Calculated properties

Crystal  Symmetry  Case  Functional  Remark  Result
monoclinic HfO2  -  (F_O + Nb_Hf) complex, charge +1, spin 1/2, on the O site with 3 Hf at a mean 2.08 Å, about C1 symmetry, nucleus: Nb with 6 O at 1.99 to 2.21 Å and 1 F at 2.22 Å, part of the defect and with the most spin  PBEsol on HSE06 geometries  not checked against measurements  eQV_zz/h of the ⁹³Nb nucleus 92.3 MHz
amorphous Ga-Zn-O with Ga:Zn = 2:1  -  Ga atom (bonded to 4 O; 2.93 Å from the defect) at an O vacancy with one H 4.1 Å away (charge -1; as H on metal; the missing O was bonded to 2 Ga and 1 Zn; the metals nearest to the vacant site are Zn at 1.3 Å, Ga at 1.4 Å, Ga at 2.5 Å, Ga at 3.3 Å and Ga at 3.7 Å)  LAK on r²SCAN geometries  such values missed their lab check; a learned potential made the glass; metals trap two of the electrons; includes a lasting rearrangement of the glass  C_Q (e²qQ/h) of ⁷¹Ga 17.4 MHz
(Lu, Ta) co-doped rutile TiO2 with 1 Lu and 1 Ta on Ti sites in 16 formula units  -  lowest-energy config. found, zero-stress cell, s.g. Cm, ideal-rutile axes a ≤ b, monodomain, const. strain, 0 K  DFT (PBEsol)  the same calculation in r2SCAN+rVV10 missed its lab check; the rutile cell can't hold a distortion that may lower it; functionals disagree on how polar it is; undoped rutile TiO2 comes out much too soft  average static permittivity ⟨ε_s⟩ 248; total (electronic + ionic) dielectric constant along a 261; zero-frequency dielectric constant for E ∥ b 261; static dielectric constant along c 222
wurtzite GaN  P63mc  (Ca_Ga + In_Ga) complex, charge +1, spin 1, about Cs symmetry, nucleus: Ca with 5 N at 2.19 to 2.90 Å, part of the defect, 2.26 Å from the atom with the most spin  DD-PBE0 on HSE06 geometries  -  ⁴³Ca nuclear quadrupole coupling constant 3.52 MHz; net unpaired spin inside the atomic Voronoi polyhedron 0.082 electrons